DD-PBE0 on HSE06 geometries predicts that Y on Hf's site next to interstitial H in HfO2 (Pca21) (charge -1, spin 1/2, about C1 symmetry, nucleus: Hf with 7 O at 2.01 to 2.27 Å and 1 H at 2.18 Å, 2.18 Å from the atom with the most spin) (remark: this charge is never the stable one; the electron may be partly the host's own; the isotropic part lacks core polarization) has a ¹⁷⁷Hf isotropic hyperfine parameter a$_{iso}$ of 21.6 MHz and a ¹⁷⁷Hf dipolar HFC A$_{dip}$ (A∥ = A$_{iso}$ + 2A_dip) of 8.06 MHz.